Computed values

When a F–La defect pair (F$_\text{O}$–La$_\text{Zr}$) in m-zirconium(IV) oxide (charge +1, spin 1/2, on the O site with 3 Zr at a mean 2.09 Å, about C1 symmetry, nucleus: Zr with 7 O at 2.03 to 2.32 Å, 3.95 Å from the atom with the most spin) is calculated with DD-PBE0 on HSE06 geometries (remark: a lower, rearranged state exists; the isotropic part is numerically unsure by about 3 MHz; the isotropic part lacks core polarization), the isotropic ⁹¹Zr hyperfine coupling a is -6.30 MHz. We ran DFT-r2SCAN on the (10$\bar{1}$1) face of lithium metatantalate (R3c, no. 161) (LiNbO$_{3}$-type, slab thickness 16.9 Å, relaxation in 1×1 periodicity, corrugated cleavage interlocking by 0.60 Å, O outermost on each face, Li lying 0.24 Å under the outermost atom of one face) (remark: may depend on the slab's thickness; the slab may have begun to change phase, so it may depend on the thickness) and found that its outward displacement from the bulk site is 2.06 Å, its lateral displacement from the bulk site is 2.70 Å, its Bader charge is 0.92 e and its shortest Li-O distance is 1.877 Å. When the reaction Ta(NH3)(Cp)* → Ta(NH2)(Cp)* + H* on N-terminated ε-TaN(10-11) is calculated with harmonic transition-state theory on rev-vdW-DF2 (remark: this method missed its lab check on barriers; the barrier may be far too high, as the path may not begin at the reactant's lowest pose), the log10 of the forward rate constant in s⁻¹ (200 °C) is 6.2, the log10 of the forward rate constant in s⁻¹ (300 °C) is 7.7, the log10 of the forward rate constant in s⁻¹ (400 °C) is 8.7 and the log10 of the backward rate constant in s⁻¹ (300 °C, per site at unit coverages) is -6.0. We ran DFT-PBEsol on the band of the skeletal bend at C bonded to Mo and O (mixed with the skeletal bend at Mo bonded to five C and O; the highest in wavenumber of 4 such; one mode per cell) at the reacting site after the step Mo(CO)6 → Mo(CO)5* + CO on (101)-oriented alpha-cristobalite SiO$_{2}$ with 4.9 Q3 Si-OH surface sites per nm² (lateral cell size 1.6 nm²) (remark: such values missed their lab check in r2SCAN+rVV10; the product may have lower forms) and found that its harmonic wavenumber is 601 cm-1. When an In atom (bonded to 5 O; 3.59 Å from the defect) at an O vacancy (charge 0; the missing O was bonded to 1 In, 1 Ga and 2 Zn; nearest metals In at 1.7 Å, Zn at 1.9 Å, Zn at 2.2 Å, Ga at 2.6 Å and In at 3.6 Å) in amorphous In-Ga-Zn oxide (In:Ga:Zn = 3:2:1) is calculated with DFT-r2SCAN (remark: such values missed their lab check, which had only other elements; a learned potential made the glass; includes a lasting rearrangement of the glass), the quadrupole coupling C_Q of ¹¹⁵In is -186 MHz and the field-gradient asymmetry η is 0.65. We ran HSE06 on r²SCAN geometries on a Ga atom (bonded to 4 O; 3.01 Å from the defect) at interstitial H (charge -1; as a hydroxyl; nearest metals Ga at 2.5 Å, Zn at 2.5 Å, Zn at 2.5 Å, Ga at 3.0 Å and Ga at 3.0 Å) in a-Ga-Zn-O (cation ratio Ga:Zn = 2:1) (remark: such values missed their lab check; a learned potential made the glass; metals trap two of the electrons; includes a lasting rearrangement of the glass) and found that its quadrupole coupling C_Q of ⁷¹Ga is -14.3 MHz. When gaseous ScCl2(OSiMe3) (name: dichloro(trimethylsiloxo)scandium) is calculated with B2GP-PLYP-D3(BJ)//ωB97X-D3(BJ) (remark: not checked against measurements), the vertical ionization energy is 10.38 eV, the adiabatic ionization energy is 9.32 eV, the vertical electron affinity is 1.02 eV, the adiabatic electron affinity is 1.32 eV and the anion vertical detachment energy is 1.64 eV. We ran PBE0-D3(BJ)/SMD//B3LYP-D4 on HF$_{2}$⁻-induced Ge-H bond rupture in the GeH$_{2}$(SiH$_{3}$)-H cluster of SiGe, with NH$_{4}$⁺, in water (extra explicit H2O: 3, etchant: 1 mol/L, preassociated, pathway: direct, no adduct) (remark: this method missed its lab check; the change with temperature is unreliable; ωB97M-V's barriers for Ge and SiGe are far above those from measured etch rates) and found that its log10 of the Eyring rate per bond in s⁻¹ (80 °C, 1 mol/L of preassociated etchant) is -7.3. We ran DFT-HSE06 on a Mg–F defect pair (Mg$_\text{Si}$–F$_\text{i}$) in 4H-carborundum (4H polytype, charge 0, spin 1/2, on the quasi-cubic site of Si, about Cs symmetry, nucleus: C with 3 Si at 1.81 to 1.83 Å and 1 Mg at 2.02 Å, 3.61 Å from the atom with the most spin, mean of 2 alike) and found that its isotropic ¹³C hyperfine coupling a is 3.29 MHz, its axial ¹³C hyperfine coupling b (A∥ = a + 2b) is 3.87 MHz, its net spin on the atom (in its Voronoi cell) is 0.034 electrons, its net s spin on the atom (in its PAW sphere) is 0.002 electrons and its net p spin on the atom (in its PAW sphere) is 0.021 electrons. We ran DFT-HSE06 on a silicon vacancy (V_Si) in the vicinity of the Si(001)-HfO$_{2}$ interface (8.5 Å into the Si from interface 2, the lower (001) face of Si against HfO2, at a site bonded to 4 Si) (remark: one site in one model; a nearby site is lower; a lower state of another sort isn't counted; this method missed its lab check) and found that its transition level above valence band of amorphous HfO2 (-1/-2) is 3.84 eV and its transition level below conduction band of amorphous HfO2 (-1/-2) is 1.72 eV. We ran RPBE//rev-vdW-DF2 on the reaction AlH(Cp)* → Al(Cp)* + H* on Al-terminated Ni2Al3(10-11) (remark: this method puts whole depositions too far uphill) and found that its reaction energy (each species adsorbed separately) is -0.59 eV. We ran ωB97M-V/SMD//B3LYP-D4 with 12 explicit outer waters on the [Ti(C$_{5}$H$_{7}$O$_{2}$)(H$_{2}$O)$_{4}$]²⁺ complex in water (octahedral, doublet, ligand bound by 2 carbonyl O; ligand, in any protonation state: acetylacetonate) and found that its total intrinsic atomic orbital charge on the outer waters is 0.59 e. We ran PBEsol on HSE06 geometries on Al on Hf's site next to interstitial Cu in monoclinic HfO2 (P21/c) (charge +1, spin 1/2, about C1 symmetry, nucleus: Hf with 7 O at 2.04 to 2.22 Å, 3.88 Å from the atom with the most spin) (remark: hardly checked against measurements for such a metal; the isotropic part lacks core polarization) and found that its isotropic ¹⁷⁷Hf hyperfine coupling a is 2.82 MHz and its axial ¹⁷⁷Hf hyperfine coupling b (A∥ = a + 2b) is 0.95 MHz. We ran PBE0-D3(BJ) on the gas-phase reaction LaCp2I → LaCp2 + I (remark: not checked against measurements) and found that its reaction entropy at 298 K and 1 bar is 131 J/(mol K). When an O atom (bonded to 3 Zn; to 4 Zn without the defect; 2.31 Å from the defect) at an O vacancy holding one H (charge +1; as H on metal; the missing O was bonded to 4 Zn; nearest metals Zn at 1.9 Å, Zn at 2.0 Å, Zn at 2.2 Å, Zn at 2.3 Å and Zn at 2.7 Å) in a-In-Zn-O (cation ratio In:Zn = 1:5) is calculated with LAK on r²SCAN geometries (remark: such values missed their lab check; a learned potential made the glass), the quadrupole coupling C_Q of ¹⁷O is 3.39 MHz. When a Hg-on-Ga substitution in beta-gallium sesquioxide (charge 0, spin 1/2, on the Ga site with 6 O at a mean 2.00 Å, about C1 symmetry, nucleus: Ga with 4 O at 1.83 to 1.85 Å, 3.32 Å from the atom with the most spin) is calculated with PBEsol on HSE06 geometries (remark: the isotropic part lacks core polarization), the isotropic ⁶⁹Ga hyperfine coupling a is -19.8 MHz and the axial ⁶⁹Ga hyperfine coupling b (A∥ = a + 2b) is 1.63 MHz.